Computed values

compound; symmetry; case; method; remark; result
rhombohedral Pd2Te3; R-3m, no. 166; -; BEEF-vdW; -; N(E) within ~0.2 eV of EF 0.439 states/eV per atom
trigonal ordered Ba0.5Ca0.5ZnGe; P-3m1, no. 164; -; SOGGA; -; N(E) within ~0.2 eV of EF 0.203 states/eV per atom
orthorhombic Al2RhLa; Cmcm, no. 63; -; r2SCAN+SOC; -; N(E) within ~0.2 eV of EF 0.557 states/eV per atom
ordered MoS0.5SeTe0.5; -; substitutional phosphorus on the selenium site (P_Se) (site 2 of 2) in a sheet, substituted fraction x = 1/12; r2SCAN; -; energy of substitution 1.5 eV
triclinic Bi3PtBa; P1, no. 1; substitutional potassium on the barium site (K_Ba), substituted fraction x = 1/6; PET-MAD-S 1.6 (machine-learned potential); -; energy of substitution 1.4 eV
InCuAu3; -; thin film exposing the (100) face, around 8 Å in thickness, indices relative to the ordered structure's axes, outermost In exchanged for Sn; LDA; -; N(E) within ~0.2 eV of EF 0.391 states/eV per atom
orthorhombic nickel metavanadate(010) surface; Amm2, no. 38; 8.0 Å thick; HSEsol; -; maximum spin magnetic moment on a single atom 1.724 μ_B
tetragonal In4Pd5Sc; P4/mmm, no. 123; neutral palladium vacancy (V_Pd) (site 1 of 3), 40-atom cell, chemical potentials of the pure elements; PBEsol; -; energy of formation 1.0 eV
tetragonal Bi3Sr4Li4Sb; I4mm, no. 107; -; HSE06; -; calculated bandgap 1.2 eV
ZrMoN; P4/nmm; (101) surface, 11.8 Å film; PBEsol; -; N(E) within ~0.2 eV of EF 0.582 states/eV per atom
tetragonal WTi; I4/mmm, no. 139; substitutional hafnium on the titanium site (Hf_Ti) (14-fold site), substituted fraction x = 1/16; WC; doubtful: it includes the strain energy of another functional's geometry; energy of substitution 0.4 eV
monoclinic AlIn2As3; Cm, no. 8; substitutional cadmium on the aluminum site (Cd_Al), substituted fraction x = 1/5; r2SCAN; doubtful; energy of substitution 1.4 eV
AlIrRuTi; -; thin film exposing the (110) face, thickness ≈ 11 Å; PBEsol; -; WF 4.7 eV
Rh4Sn3As; Pm; Pt substituting for Rh (next to 1 As, 2 Rh and 5 Sn), 1 in 16; HSE06; -; N(E) within ~0.4 eV of EF 0.270 states/eV per atom
silver indium selenide; -; thin film exposing the (11-20) face, ≈9-Å-thick layer, indices in the ordered crystal's lattice basis; PBEsol; -; calculated minimum direct band gap 0.682 eV
trigonal ordered Mg0.5Zn1.5RhSi; P3m1, no. 156; -; TPSS; -; N(E) within ~0.4 eV of EF 0.203 states/eV per atom
cubic cobalt; Fm-3m, no. 225; substitutional hafnium (Hf_Co), x_Hf = 12.5%; LDA (VWN); -; "N(E) within ~0.4 eV of EF 1.344 states/eV per atom; near-EF spin polarization -47.80 %; net spin magnetisation per cell 8.975 μ_B; maximum spin magnetic moment on a single atom 1.690 μ_B"
rhombohedral ZrCrCN; R3m, no. 160; neutral nitrogen vacancy (V_N), supercell of 28 atoms; r2SCAN+rVV10; not the ground state; "N(E) within ~0.4 eV of EF 0.292 states/eV per atom; near-EF spin polarization 33.61 %; net spin magnetisation per cell 18.92 μ_B; maximum spin magnetic moment on a single atom 2.515 μ_B"
hexagonal Mo3TiC2N2; P-6m2, no. 187; neutral molybdenum vacancy (V_Mo) (next to 3 C and 3 N), 32-atom cell, chemical potentials of the pure elements; r2SCAN; -; energy of formation 2.3 eV
PtPdZn4; -; (100) film, about 8 Å thick (on the ordered crystal's own axes); v2-sregTM; -; N(E) within ~0.2 eV of EF 0.306 states/eV per atom
orthorhombic NiTiGeSi; Pmn21, no. 31; -; PBEsol+DMFT; -; "largest paramagnetic-state d-shell local moment at long times 0.038 μ_B; largest instantaneous d-shell moment m_inst 1.639 μ_B; quasiparticle mass enhancement 1.143"
rhombohedral SnPb3O6(11-20) surface; R-3, no. 148; 11.9 Å thick; PBEsol; doubtful: this method may have relaxed the cell to another structure than the given one; calculated minimum direct band gap 0.746 eV
tetragonal ordered Zr0.75Ti0.25Rh(110) surface; P4/mmm, no. 123; 8.8 Å thick; PET-OMAD-S (machine-learned potential); -; specific surface energy 1.6 J m⁻²
MoZnF6; -; substitutional iron on the molybdenum site (Fe_Mo) in a sheet, substituted fraction x = 1/4; r2SCAN; -; WF 7.0 eV
monoclinic Ga4Ag8Sr; C2/m, no. 12; neutral silver vacancy (V_Ag) (10-fold site), supercell of 26 atoms; HSE06; -; N(E) within ~0.4 eV of EF 0.274 states/eV per atom
trigonal ordered Cs0.5K0.5NaTe; P-3m1, no. 164; -; MACE-MPA-0 (machine-learned potential); -; volume 38 Å3/atom
Cs4TlBi3; Pmm2; neutral Bi vacancy (site 2 of 3), 32-atom cell, from the pure elements; r2SCAN; -; energy of formation 1.8 eV
tetragonal Zr4CN3; P4/mmm, no. 123; substitutional sulfur on the carbon site (S_C), substituted fraction x = 1/4; HSE06; -; energy of substitution 0.6 eV
rhombohedral AgAu2RhMg4; R-3m, no. 166; -; r2SCAN+SOC; -; N(E) within ~0.4 eV of EF 0.319 states/eV per atom
SrGeN2; I-42d; (110) surface, 8.0 Å film; PBEsol; -; electron affinity 2.4 eV
monoclinic AlIn2PAs2; Pm, no. 6; -; BEEF-vdW; -; median energy of optical transitions 3.910 eV
trigonal Ir2YO6(11-20) surface; P-31m, no. 162; 7.8 Å thick; PBEsol; "not the ground state; doubtful: the cells may differ in a second way, such as a distortion that only some of them made, so their differences needn't come from the stated change"; magnetic moment per atom 0.0 Bohr magnetons per atom